BaIn (Cmcm)
functional: r2SCAN meta-GGA
E_f: -0.58 eV atom⁻¹

LaY3Ni14 (R3m, rhombohedral)
functional: r2SCAN meta-GGA
E_f: -0.31 eV atom⁻¹

In8Ge2Sb4SeS (Amm2, orthorhombic)
functional: BEEF-vdW
remark: doubtful: it includes the strain energy of another functional's geometry
E_f: -0.13 eV atom⁻¹

LaNi2SbN (Cmcm, orthorhombic)
functional: GGA-PBEsol
E_f: -0.72 eV atom⁻¹

Ga4AlP3As2 (R3m, rhombohedral)
functional: TM
remark: doubtful: it includes the strain energy of another functional's geometry
E_f: -0.36 eV atom⁻¹

GeGaSbSe (P3m1, trigonal), 2D sheet, 1L
functional: r2SCAN+D3(BJ)
E_f: -0.21 eV atom⁻¹

ThZr3N4I4 (I4mm, tetragonal)
functional: SevenNet-l3i5+D3(BJ) (machine-learned potential)
E_f: -1.66 eV atom⁻¹

Ag12InAu3 (Im-3m)
functional: PET-OMat-S (machine-learned potential)
E_f: -0.06 eV atom⁻¹

Y2MoWAs6 (Pm)
functional: GGA-PBEsol
E_f: -0.14 eV atom⁻¹

TaNbIn (I4mm, tetragonal)
functional: HSE06 hybrid DFT
remark: doubtful: it includes the strain energy of another functional's geometry
E_f: -0.01 eV atom⁻¹

BaCa4TeSe4 (C2/m, monoclinic)
functional: PET-OMAD-S (machine-learned potential)
E_f: -1.94 eV atom⁻¹

Co6PdPt3Ni6 (Fmm2, orthorhombic)
functional: PET-OMat-S (machine-learned potential)
E_f: -0.04 eV atom⁻¹

Al2GeSe (I-42d, tetragonal)
functional: r2SCAN+rVV10
remark: doubtful: it includes the strain energy of another functional's geometry
E_f: -0.42 eV atom⁻¹

Fe3Co3Ga2 (Pmmm, orthorhombic)
functional: vdW-DF
remark: doubtful: it includes the strain energy of another functional's geometry
E_f: -0.04 eV atom⁻¹

ZrCu3 (P63/mmc, hexagonal)
functional: optB88-vdW
remark: doubtful: it includes the strain energy of another functional's geometry
E_f: -0.08 eV atom⁻¹

VCr8 (I4/mmm, tetragonal)
functional: r2SCAN meta-GGA
remark: doubtful: the reference from which the result counts may be unsound
E_f: 0.19 eV atom⁻¹

MgZrO3 (Pnma, orthorhombic)
functional: MACE-MPA-0 (machine-learned potential)
E_f: -3.13 eV atom⁻¹

ordered SnS0.5Se1.5 (P2/m, monoclinic)
functional: PET-OMAD-S+D3(BJ) (machine-learned potential)
remark: doubtful: it relaxed to a cell whose proportions differ from the given one's by over 8%
E_f: -0.42 eV atom⁻¹

MgZn5Se6 (P-62m, hexagonal)
functional: r2SCAN meta-GGA
remark: doubtful
E_f: -0.77 eV atom⁻¹

Sc3Au3Zn2Sn (Amm2, orthorhombic)
functional: AM05
remark: doubtful: it includes the strain energy of another functional's geometry
E_f: -0.67 eV atom⁻¹

Zr3Au3Cu2 (P-62m)
functional: GGA-PBEsol
E_f: -0.42 eV atom⁻¹

ordered V3Te0.5Se1.5 (Amm2, orthorhombic)
functional: r2SCAN+D3(BJ)
E_f: -0.51 eV atom⁻¹

Sc3ZnAl3Si2 (P-62m, hexagonal)
functional: GGA-PBEsol
E_f: -0.61 eV atom⁻¹

Cs3HSe2O8 phase III
functional: r2SCAN meta-GGA
E_f: -1.39 eV atom⁻¹